DFT results

With r2SCAN+D3(BJ), we obtain for ordered SnS0.5Se1.5 [#164] (-0.5% (0001) biaxial strain) a hole effective mass m_h* harmonically averaged over directions of 0.549 m₀, an elastic strain energy of 0.578 meV/atom and a mean in-plane stress σ_∥ (positive = tensile) of -0.702 GPa. With rev-vdW-DF2, we obtain for ordered WS0.75SeTe0.25 [#8] (uniaxial [010] strain of -1.6%) a hole effective mass m_h* harmonically averaged over directions of 0.994 m₀, an elastic strain energy of 3.324 meV/atom and a σ (uniaxial, tension positive) of -3.260 GPa. With GGA-PBE, we obtain for rutile SnO2 [P42/mnm] (+1.5% biaxial strain in the (001) plane) a hole effective mass m_h* harmonically averaged over directions of 1.484 m₀ and a mean in-plane stress σ_∥ (positive = tensile) of 3.714 GPa. Calculations on ordered Mg0.25Zn0.75Se [#8] with GGA-PBE yield a hole effective mass m_h* harmonically averaged over directions of 0.322 m₀. Calculations on defect chalcopyrite zinc gallium selenide (under +0.75% shear between [110] and [001]) with GGA-PBEsol yield a hole effective mass m_h* harmonically averaged over directions of 0.264 m₀, an elastic strain energy of 0.152 meV/atom and a shear stress of 0.270 GPa. Calculations on AlGa2P2Sb [#44] (-0.75% (001) biaxial strain) with GGA-PBEsol yield a hole effective mass m_h* harmonically averaged over directions of 0.186 m₀, an elastic strain energy of 0.925 meV/atom and a mean in-plane stress σ_∥ (positive = tensile) of -0.876 GPa. Calculations on ordered SrHf0.5Zr0.5O3 [#123] with GGA-PBE (remark: doubtful) yield a hole effective mass m_h* harmonically averaged over directions of 1.244 m₀. With AM05, we obtain for ordered CdSn0.5Si0.5O3 [#146] (-3.6% biaxial (10-10) strain at constant perpendicular cell length) (remark: doubtful) a hole effective mass m_h* harmonically averaged over directions of 1.950 m₀. Calculations on ordered HfSn0.5Si0.5O4 [#35] (+1.5% (010) biaxial strain) with mBJ yield a hole effective mass m_h* harmonically averaged over directions of 2.381 m₀. Calculations on MgZnO2 [R-3m] (+2.25% biaxial strain in the (0001) plane, other dimensions held) with GGA-PBEsol yield a hole effective mass m_h* harmonically averaged over directions of 1.221 m₀. Calculations on GeN2OTi [#9] with GGA-PBE yield a hole effective mass m_h* harmonically averaged over directions of 1.987 m₀. Calculations on NaPSn [#186] (+1% (10-10) biaxial strain) with GGA-PBE (remark: doubtful) yield a hole effective mass m_h* harmonically averaged over directions of 0.458 m₀. Calculations on a 2D sheet of Sb2SeTe2 with r²SCAN yield a hole effective mass m_h* harmonically averaged over directions of 0.298 m₀. With SCAN, we obtain for ordered Hf0.75Zr0.25O2 [#1] (+1.5% biaxial (001) strain at constant perpendicular cell length) a hole effective mass m_h* harmonically averaged over directions of 1.829 m₀. With r²SCAN, we obtain for BiLiO6SnTi [#146] a hole effective mass m_h* harmonically averaged over directions of 2.324 m₀. With TPSS, we obtain for AgAu3O2 [#166] a hole effective mass m_h* harmonically averaged over directions of 0.352 m₀.